DFT results

## amorphous InGaZnO4 generated with a cooling rate of 270 K/ps, O atom (bonded to 2 In and 1 Ga; 3.04 Å from the defect) at interstitial H (charge +1; as a hydroxyl; nearest metals In at 2.6 Å, In at 2.7 Å, In at 2.8 Å, Ga at 2.8 Å and Zn at 2.9 Å)
r2SCAN results
remark: not checked against measurements; a learned potential made the glass; includes a lasting rearrangement of the glass; without the cell's charged background, about 0.2 eV higher per unit of positive charge; with the core hole its sign may differ
initial-state O 1s binding-energy shift (relative to its element's mean in the defect-free film): 0.00 eV
initial-state O 1s binding-energy shift (relative to the same atom without the defect): 0.10 eV

## In-Ga-Zn oxide (amorphous, 10:1:1 metal atomic ratio), O atom (bonded to 3 In and 1 Ga; 2.83 Å from the defect) (the lower in shift of 2 such) at an O vacancy holding one H (charge +1; as H on metal; the missing O was bonded to 4 In; nearest metals In at 2.0 Å, In at 2.3 Å, In at 2.6 Å, In at 2.7 Å and Ga at 3.4 Å)
r2SCAN results
remark: not checked against measurements; a learned potential made the glass; without the cell's charged background, about 0.2 eV higher per unit of positive charge; with the core hole its sign may differ
initial-state O 1s binding-energy shift (relative to its element's mean in the defect-free film): -0.07 eV
initial-state O 1s binding-energy shift (relative to the same atom without the defect): 0.32 eV

## In-Ga-Zn oxide (amorphous, 4:2:3 metal atomic ratio), O atom (bonded to 1 In and 2 Zn; 3.94 Å from the defect) at interstitial H (charge -1; as a hydroxyl; nearest metals Zn at 2.3 Å, Zn at 2.3 Å, Zn at 2.5 Å, In at 2.7 Å and In at 3.1 Å)
r2SCAN results
remark: not checked against measurements; a learned potential made the glass; it may ionize in a larger cell; metals trap two of the electrons, and in HSE06 such forms are almost never as stable as charge +1; without the cell's charged background, about 0.2 eV higher per unit of positive charge; with the core hole its sign may differ
initial-state O 1s binding-energy shift (relative to its element's mean in the defect-free film): -0.50 eV
initial-state O 1s binding-energy shift (relative to the same atom without the defect): 0.09 eV

## a-In2O3, O atom (bonded to 3 In; 3.48 Å from the defect) at interstitial H (charge -1; as a hydroxyl; nearest metals In at 2.7 Å, In at 2.7 Å, In at 2.8 Å, In at 3.0 Å and In at 3.1 Å)
r2SCAN results
remark: not checked against measurements; a learned potential made the glass; it may ionize in a larger cell; metals trap two of the electrons, and in HSE06 such forms are almost never as stable as charge +1; without the cell's charged background, about 0.2 eV higher per unit of positive charge; with the core hole its sign may differ
initial-state O 1s binding-energy shift (relative to its element's mean in the defect-free film): -0.50 eV
initial-state O 1s binding-energy shift (relative to the same atom without the defect): 0.02 eV

## In-Ga-Zn oxide (amorphous, 2:1:1 metal atomic ratio), O atom (bonded to 3 In and 1 Zn; to 3 In and 1 Ga without the defect; 2.70 Å from the defect) at interstitial H (charge -1; as a hydroxyl; nearest metals Ga at 2.5 Å, Ga at 2.6 Å, In at 2.7 Å, In at 2.7 Å and In at 2.8 Å)
r2SCAN results
remark: not checked against measurements; a learned potential made the glass; metals trap two of the electrons, and in HSE06 such forms are almost never as stable as charge +1; includes a lasting rearrangement of the glass; without the cell's charged background, about 0.2 eV higher per unit of positive charge; with the core hole its sign may differ
initial-state O 1s binding-energy shift (relative to its element's mean in the defect-free film): -0.02 eV
initial-state O 1s binding-energy shift (relative to the same atom without the defect): -0.22 eV

## amorphous In-Ga-Zn oxide (In:Ga:Zn = 3:1:2), O atom (bonded to 1 In, 1 Ga and 1 Zn; 3.79 Å from the defect) at an O vacancy holding one H (charge +1; as H on metal; the missing O was bonded to 1 In and 3 Zn; nearest metals Zn at 2.0 Å, In at 2.1 Å, Zn at 2.4 Å, Zn at 2.5 Å and Zn at 3.4 Å)
r2SCAN results
remark: not checked against measurements; a learned potential made the glass; without the cell's charged background, about 0.2 eV higher per unit of positive charge; with the core hole its sign may differ
initial-state O 1s binding-energy shift (relative to its element's mean in the defect-free film): -0.47 eV
initial-state O 1s binding-energy shift (relative to the same atom without the defect): 0.01 eV

## In-Ga-Zn oxide (amorphous, 5:1:6 metal atomic ratio), O atom (neighbours Ga at 2.03 Å (which has 5 O), Zn at 2.07 Å (4 O), In at 2.13 Å (6 O), In at 2.25 Å (5 O); 2.52 Å from the defect) at an O vacancy holding two H (charge 0; as two H on metals; the missing O was bonded to 2 In and 1 Ga; nearest metals Ga at 1.8 Å, In at 2.1 Å, Zn at 3.0 Å, In at 3.2 Å and Zn at 3.4 Å)
r2SCAN results
remark: not checked against measurements; a learned potential made the glass; includes a lasting rearrangement of the glass; with the core hole its sign may differ
initial-state O 1s binding-energy shift (relative to its element's mean in the defect-free film): -0.39 eV
initial-state O 1s binding-energy shift (relative to the same atom without the defect): -0.74 eV

## In-Ga-Zn oxide (amorphous, 3:1:1 metal atomic ratio), O atom (bonded to 2 In and 1 Ga; to 2 In, 1 Ga and 1 Zn without the defect; 2.44 Å from the defect) at interstitial H (charge +1; as a hydroxyl; nearest metals In at 2.4 Å, In at 2.5 Å, In at 2.6 Å, Ga at 3.1 Å and In at 3.1 Å)
r2SCAN results
remark: not checked against measurements; a learned potential made the glass; without the cell's charged background, about 0.2 eV higher per unit of positive charge; with the core hole its sign may differ
initial-state O 1s binding-energy shift (relative to its element's mean in the defect-free film): 0.42 eV
initial-state O 1s binding-energy shift (relative to the same atom without the defect): 0.01 eV

## amorphous In-Ga oxide (In:Ga = 1:2), O atom (of a hydroxyl; neighbours In at 2.11 Å (which has 6 O), In at 2.24 Å (5 O); H at 0.976 Å; 0.98 Å from the defect) at interstitial H (charge -1; as a hydroxyl; nearest metals In at 2.6 Å, In at 2.7 Å, Ga at 2.9 Å, Ga at 3.0 Å and Ga at 3.2 Å)
r2SCAN results
remark: not checked against measurements; a learned potential made the glass; metals trap two of the electrons, and in HSE06 such forms are almost never as stable as charge +1; includes a lasting rearrangement of the glass; without the cell's charged background, about 0.2 eV higher per unit of positive charge; with the core hole its sign may differ
initial-state O 1s binding-energy shift (relative to its element's mean in the defect-free film): -0.12 eV
initial-state O 1s binding-energy shift (relative to the same atom without the defect): 0.26 eV

## amorphous InGaO_x (In/Ga = 1/1), O atom (bonded to 2 In and 2 Ga; 2.82 Å from the defect) at an O vacancy holding one H (charge +1; as H on metal; the missing O was bonded to 3 In; nearest metals In at 2.0 Å, In at 2.2 Å, In at 2.5 Å, Ga at 3.4 Å and In at 3.4 Å)
r2SCAN results
remark: not checked against measurements; a learned potential made the glass; without the cell's charged background, about 0.2 eV higher per unit of positive charge; with the core hole its sign may differ
initial-state O 1s binding-energy shift (relative to its element's mean in the defect-free film): 0.98 eV
initial-state O 1s binding-energy shift (relative to the same atom without the defect): 0.22 eV

## a-Ga2O3, O atom (neighbours Ga at 1.87 Å (which has 5 O), Ga at 1.88 Å (4 O), Ga at 1.94 Å (5 O); 2.79 Å from the defect) at an O vacancy holding one H (charge +1; as H on metal; the missing O was bonded to 3 Ga; nearest metals Ga at 1.8 Å, Ga at 2.0 Å, Ga at 2.3 Å, Ga at 3.1 Å and Ga at 3.2 Å)
r2SCAN results
remark: not checked against measurements; a learned potential made the glass; without the cell's charged background, about 0.2 eV higher per unit of positive charge; with the core hole its sign may differ
initial-state O 1s binding-energy shift (relative to its element's mean in the defect-free film): 0.64 eV
initial-state O 1s binding-energy shift (relative to the same atom without the defect): 0.68 eV

## amorphous In-Zn oxide (In:Zn = 1:1), O atom (bonded to 2 In and 2 Zn; 3.63 Å from the defect) at an O vacancy (charge 0; the missing O was bonded to 1 In and 3 Zn; nearest metals Zn at 1.4 Å, Zn at 1.8 Å, Zn at 1.9 Å, In at 2.3 Å and Zn at 3.0 Å)
r2SCAN results
remark: not checked against measurements; a learned potential made the glass; with the core hole its sign may differ
initial-state O 1s binding-energy shift (relative to its element's mean in the defect-free film): -0.40 eV
initial-state O 1s binding-energy shift (relative to the same atom without the defect): 0.03 eV

## amorphous In-Ga-Zn oxide (In:Ga:Zn = 5:1:3), O atom (bonded to 3 In; 3.07 Å from the defect) at an O vacancy holding two H (charge 0; as two H on metals; the missing O was bonded to 3 In and 1 Zn; nearest metals In at 2.0 Å, In at 2.5 Å, Zn at 2.5 Å, In at 2.7 Å and In at 2.8 Å)
r2SCAN results
remark: not checked against measurements; a learned potential made the glass; includes a lasting rearrangement of the glass; with the core hole its sign may differ
initial-state O 1s binding-energy shift (relative to its element's mean in the defect-free film): -0.10 eV
initial-state O 1s binding-energy shift (relative to the same atom without the defect): 0.06 eV

## In-Ga-Zn oxide (amorphous, 1:2:1 metal atomic ratio), O atom (bonded to 1 In, 1 Ga and 1 Zn; 2.93 Å from the defect) at an O vacancy holding two H (charge +2; as one H on metal and a hydroxyl; the missing O was bonded to 1 In, 2 Ga and 1 Zn; nearest metals Ga at 1.7 Å, Ga at 2.2 Å, In at 2.4 Å, Zn at 2.5 Å and Zn at 3.6 Å)
r2SCAN results
remark: not checked against measurements; a learned potential made the glass; without the cell's charged background, about 0.2 eV higher per unit of positive charge; with the core hole its sign may differ
initial-state O 1s binding-energy shift (relative to its element's mean in the defect-free film): -0.48 eV
initial-state O 1s binding-energy shift (relative to the same atom without the defect): 0.00 eV

## In-Ga-Zn oxide (amorphous, 1:1:2 metal atomic ratio), O atom (bonded to 1 In and 2 Ga; 2.79 Å from the defect) at an O vacancy (charge 0; the missing O was bonded to 2 Ga and 1 Zn; nearest metals Ga at 1.5 Å, Ga at 1.8 Å, Ga at 3.2 Å, Zn at 3.3 Å and Zn at 3.4 Å)
r2SCAN results
remark: not checked against measurements; a learned potential made the glass; includes a lasting rearrangement of the glass; with the core hole its sign may differ
initial-state O 1s binding-energy shift (relative to its element's mean in the defect-free film): -0.06 eV
initial-state O 1s binding-energy shift (relative to the same atom without the defect): 0.23 eV

## In-Ga-Zn oxide (amorphous, 1:3:2 metal atomic ratio), O atom (bonded to 1 In, 1 Ga and 1 Zn; 2.88 Å from the defect) at an O vacancy holding one H (charge -1; as H on metal; the missing O was bonded to 2 Ga and 1 Zn; nearest metals Zn at 1.9 Å, Ga at 2.0 Å, Ga at 2.7 Å, Ga at 3.2 Å and In at 3.4 Å)
r2SCAN results
remark: not checked against measurements; a learned potential made the glass; metals trap two of the electrons, and in HSE06 such forms are almost never as stable as charge +1; without the cell's charged background, about 0.2 eV higher per unit of positive charge; with the core hole its sign may differ
initial-state O 1s binding-energy shift (relative to its element's mean in the defect-free film): -0.37 eV
initial-state O 1s binding-energy shift (relative to the same atom without the defect): -0.31 eV